Calculations on Au₄MnSc (space group No. 123) with DFT (r2SCAN) yield a volume of 18 Å³ per atom.

Calculations on Ba2Mg5Ag4 (space group Fmmm) with DFT (r2SCAN) yield a reflectance (450 nm) of 65 %, a reflectance (550 nm) of 69 %, a reflectance (633 nm) of 71 % and a reflectance (650 nm) of 71 %.

Calculations on Sr6BiSb2P (space group P21/c) with r2SCAN+rVV10 yield a calculated band gap of 1.1 eV.

With r2SCAN+U, we obtain for FeAs₃O₉ (space group No. 9) a mean spins with what they induce (Fe) of 5 μB.

With DFT (r2SCAN), we obtain for ZnPdRhY (space group No. 216) an absorption of a small sphere in water (400 to 700 nm) of 22 μm²/μm³ and an absorption of a small sphere in water (700 to 1350 nm) of 6.0 μm²/μm³.

Calculations on InCdIO₆ (space group No. 163) with DFT (r2SCAN) yield a mean Bader basin volume (Cd) of 14.9 Å³, a mean Bader basin volume (In) of 11.8 Å³, a mean Bader basin volume (I) of 8.5 Å³ and a mean Bader basin volume (O) of 13.6 Å³.

Calculations on stannite MnCu₂GeTe₄ with r2SCAN+rVV10 shifted to the HSE06 gap yield a refractive index at 589 nm (across c) of 3.06 and a refractive index at 589 nm (along c) of 3.13.

Calculations on HfTiNb3 (space group Cmcm) with DFT (r2SCAN) yield a states at the Fermi level of 1.51 per eV per atom.

Calculations on Al₂CuBa (space group No. 166) with DFT (r2SCAN) yield a permittivity at 633 nm (ε1) of 1.4 and a permittivity at 633 nm (ε2) of 11.

Calculations on 6H-Ta₂Ba₄O₉ (space group No. 176) with DFT (r2SCAN) yield a bulk modulus of 82 GPa.

Calculations on Cm₃CoAl₃Ge₂ (space group No. 189) with DFT (r2SCAN) yield a site moments (Cm) of 6.75 μB, a site moments (Co) of 0.43 μB, a site moments (Al) of -0.03 μB and a site moments (Ge) of -0.09 μB.

Calculations on SrBa₄F₁₀ (space group No. 87) with r2SCAN+SOC yield a valence spin splitting of 0.00 meV, a valence spin splitting coefficient α of 0.00 eV Å, a conduction spin splitting of 0.00 meV and a conduction spin splitting coefficient α of 0.00 eV Å.

With r2SCAN+rVV10, we obtain for Sn₂GaMnS₅ (space group No. 36) an elastic constant (C44) of 17.9 GPa, an elastic constant (C55) of 21.5 GPa and an elastic constant (C66) of 21.1 GPa.

Calculations on LaNb6Sn5 (space group R-3m) with DFT (r2SCAN) yield an interband ε2 (0.5 eV) of 65, an interband ε2 (0.75 eV) of 47, an interband ε2 (1 eV) of 37, an interband ε2 (1.25 eV) of 28, an interband ε2 (1.5 eV) of 25 and an interband ε2 (2 eV) of 19.

With DFT (r2SCAN), we obtain for Ti2FeRu (space group P4/mmm) a log moment slope with log volume of 6.49 and a hydrostatic bulk modulus of 183 GPa.

Calculations on Hg₃AgSbO₆ (space group No. 167) with r2SCAN+SOC yield a r2SCAN gap with the coupling of 1.19 eV.